Calculated properties

Sn2SeSO8, 2D form; SCAN (remark: doubtful: it includes the strain energy of another functional's geometry); alloy formation energy referenced to the corresponding SnSO4 and SnSeO4 sheets 2.437 meV/atom